Task: estimate the r2SCAN-D4//ωB97X-D3(BJ) result for the gas-phase dissociation (SiMe2OMe)2O → CH3Si(O)(CH3)OSi(CH3)2OCH3 + CH3 (parent molecule: 1,3-dimethoxytetramethyldisiloxane) (remark: not checked against measurements).
Answer: BDE at 0 K 3.62 eV

Task: estimate the r2SCAN-D4//ωB97X-D3(BJ) result for the gas-phase electron-impact dissociative ionization e + GeH2(OH)2 → GeH2(OH)⁺ + OH + 2e (remark: not checked against measurements).
Answer: thermodynamic threshold energy at 0 K 11.91 eV

Q: What does PBE0-D3(BJ)//ωB97X-D3(BJ) give for the dissociative (e,2e) reaction of gas-phase LaCl3(NH3) leading to neutral LaCl2(NH3) and the Cl⁺ ion (remark: not checked against measurements)?
A: The thermodynamic threshold energy at 0 K is 18.46 eV.

Q: What does rev-vdW-DF2 give for CCHCHCC* → CCHCHC* + C* on Ru(0001)?
A: The dTS(C–C) of the breaking bond is 2.01 Å, the transition-state imaginary-mode wavenumber with immobile slab atoms, sign dropped is 273 cm^-1, the Q_ads^TS (Bader, net) is -1.37 e and the zero-point vibrational energy correction to the forward reaction barrier is -0.07 eV.

Task: estimate the ωB97X-D3(BJ) result for the gas-phase reaction HfCp2Cl2 + cyclo[NHSiH2NHSiH2] → Hf(cyclo[NSiH2NHSiH2])CpCl2 + CpH (second reactant: a molecular model of a silazane ring of two Si; surface modeled: silicon nitride) (remark: a structure keeps a stray imaginary mode).
Answer: length of the reacting H–N bond in the second reactant 1.00 Å and Mayer bond order of the reacting H-N bond in the second reactant 0.96

Q: What does HSE06 on r2SCAN geometries give for an O atom (bonded to 2 In and 1 Zn; to 2 In and 2 Zn without the defect; 1.64 Å from the defect) at interstitial H (charge +1; as a hydroxyl; nearest metals Zn at 2.4 Å, In at 2.7 Å, In at 2.9 Å, In at 2.9 Å and In at 2.9 Å) in amorphous multicomponent oxide with In, Ga and Zn cations in a mole ratio of 5:1:3 (remark: such values missed their lab check; a learned potential made the glass; includes a lasting rearrangement of the glass)?
A: The ¹⁷O C_Q is 3.55 MHz.

Task: estimate the RPBE//rev-vdW-DF2 result for Ir(CH2CHCH2)3 adsorbed on Ir(111) (remark: the same calculation in rev-vdW-DF2 missed its lab check).
Answer: E_ads (negative if bound) 0.17 eV and reaction energy of formation from solid iridium, gaseous CH4 and gaseous H2 11.92 eV

Q: What does harmonic transition-state theory on r2SCAN+rVV10//rev-vdW-DF2 give for NH3* dissociation to NH2* + H* on F/Mo(110) with 7.1 F atoms/nm² (slab area 1.12 × 10⁻¹⁴ cm² per cell) (remark: the same calculation in rev-vdW-DF2 missed its lab check on clean surfaces' barriers; the barrier may be too high, as the path starts above the reactants' lowest state; the layer rearranges into a higher form than its reference, and a lower one may exist; any barrier to entering the layer is left out)?
A: The log10 of the reactive sticking probability at 300 °C, assuming no blocking by the layer is -0.5.

Task: estimate the r2SCAN+rVV10 result for one triplet O2 molecule in H-free a-SiO_xC_y with 9 at.% C (cell composition Si42C10O64) (at rest in the lowest-energy site of one cell, centered 3.08 Å from the nearest atom of the pristine glass, shortest O–O contact 3.02 Å) (remark: the glass is a bond-switching model; the search can miss sites where the gas takes an electron or reacts).
Answer: highest harmonic frequency of the guest (host atoms fixed) 1640 cm^-1, 2nd highest harmonic vibrational wavenumber of the guest in the rigid glass 90 cm^-1, 3rd highest harmonic eigenfrequency of the guest with the glass immobilised 70 cm^-1, 4th largest harmonic wavenumber of the guest species with the host immobilized 50 cm^-1 and 5th largest harmonic wavenumber of the guest species with the host immobilized 40 cm^-1

Task: estimate the DFT-PBEsol result for the band of the Si-H stretch of SiH3 bonded to O (the lower in wavenumber of 2 such; one mode per cell) at the reacting site before the step O-SiH3* + H2O → O-SiH2(OH)* + H2 (earlier: SiH3(NiPr2) binds at O-H and loses NiPr2 as HNiPr2) on α-cristobalite SiO2(101) surface with 4.9 single silanol groups per nm² (computational cell 1.6 nm² in area) (remark: not checked against measurements).
Answer: infrared band strength per cell for out-of-plane polarisation 1.0 km/mol

Task: estimate the harmonic transition-state theory on optB88-vdW//rev-vdW-DF2 result for CH3CH(CH3)O_ads → CH3CHCH3_ads + O_ads on silicon-terminated TiSi2(111) with the C54 structure (remark: the same calculation in rev-vdW-DF2 missed its lab check on barriers).
Answer: decadic logarithm of the forward rate coefficient in s⁻¹ at 200 °C 4.3, decadic logarithm of the forward rate coefficient in s⁻¹ at 300 °C 5.9, decadic logarithm of the forward rate coefficient in s⁻¹ at 400 °C 7.1 and common logarithm of the rate constant of the back reaction in s⁻¹ per site, at 300 °C and unit coverages -0.3

Q: What does RPBE//rev-vdW-DF2 give for loss of one H atom from adsorbed CH3CHCHC to the surface, forming CH2CHCHC* and H*, on Si-terminated CoSi2(111) (remark: not checked against measurements)?
A: The surface reaction energy ΔE, each adsorbate in its own cell is 0.36 eV.

Q: What does ωB97X-D3(BJ) give for gaseous P(NMe2)2 (name: bis(dimethylamido)phosphorus)?
A: The zero point energy (ZPE) is 4.523 eV.

Q: What does rev-vdW-DF2//r2SCAN+rVV10 give for atomic F adsorbed on fluorinated wurtzite ZnO(0001), with 5.6 bridging F per nm² (surface coverage 0.92 /nm²) (remark: not checked against measurements; a self-trapped state could be lower; the gap nearly closes, so it's sensitive to the cell and method; the slab has an unscreened polarization field)?
A: The adsorption energy E_ads (negative = exothermic) is -2.98 eV and the adsorption energy referenced to half a gas-phase F2 molecule is -1.80 eV.

Task: estimate the rev-vdW-DF2 result for the reaction 13/3 AlH3(N(CH3)3)(g) + TiI4(g) → Al3Ti(s) + 4/3 AlI3(g) + 13/3 N(CH3)3(g) + 13/2 H2(g) (remark: this method missed its lab check, putting depositions too far uphill).
Answer: reaction energy (electronic) -0.66 eV, Gibbs reaction energy at 200 °C, all gases at 1 bar each -4.78 eV, Gibbs reaction energy at 300 °C, all gases at 1 bar each -5.57 eV and Gibbs reaction energy at 400 °C, all gases at 1 bar each -6.38 eV

Task: estimate the RPBE//r2SCAN+rVV10 result for the etch step (*Si)2(*SiCl)SiCl + HF(g) → (*Si)2(*SiCl)SiF + HCl(g) (HF replacing Cl) on silicon (100) surface in the 2×1 reconstruction with one chlorine atom at each end of every dimer (simulation box with 1.18 nm² in-plane area) (remark: r2SCAN+rVV10 missed its lab check on barriers).
Answer: reaction barrier measured from the adsorbed initial state 1.23 eV, ETS (relative to separated reactants) 1.25 eV and ΔE‡_rev (adsorbed products → TS) 1.53 eV